Fe1 O6 Sn2 Zn1 (No. 146), neutral oxygen vacancy defect (v$_{O}$) (site 1 of 2), 40-atom cell, from the pure elements
functional: PBEsol
formation energy: 3.69 eV

ordered GaTe$_{0.25}$S$_{0.75}$ (No. 156), bismuth-for-tellurium substitution (Bi$_{Te}$), 1 in 4
functional: rVV10
remark: doubtful
substitutional energy: 0.86 eV

4H-Ag (P63/mmc), Sb substituting for Ag (site 1 of 2), 1 in 36
functional: r2SCAN
lattice parameter a: 2.915 angstrom
lattice parameter c: 9.519 angstrom
doped-site bond distance d$_{avg}$, averaged over the 12 nearest neighbours: 2.962 angstrom
relative variation of the volume per atom: 1.113 %

Al2Se3, (110) film, about 7 Å thick, with S for the outermost Se
functional: HSEsol
conduction band minimum below the vacuum level: 3.76 eV

ordered In$_{0.25}$Ga$_{0.5}$Al$_{0.25}$As (No. 25), neutral antisite aluminum on the indium sublattice (Al$_{In}$), 32-atom cell, from the pure elements
functional: PBEsol
formation energy: -0.54 eV

CmPt$_2$ (No. 227), neutral platinum-for-Cm substitution (Pt$_{Cm}$), 24-atom cell
functional: v2-sregTM
electronic DOS in a window of about ±0.4 eV centered on the Fermi energy: 0.562 states/eV per atom
spin polarisation in the vicinity of the Fermi level: 2.15 %
total spin moment per cell: 48.82 μ_B
largest single-site spin moment (m$_{max}$): 6.654 μ_B

NbNiAl2 (P4/mmm)
functional: HSE06
electronic DOS in a window of about ±0.2 eV centered on the Fermi energy: 0.292 states/eV per atom
mean carrier speed at the Fermi energy: 5.649 10⁵ m/s

In4GaAl3P8 (Cm), Tl substituting for Al (site 2 of 2), 1 in 6
functional: BLYP
remark: doubtful: it includes the strain energy of another functional's geometry
substitutional energy: 2.36 eV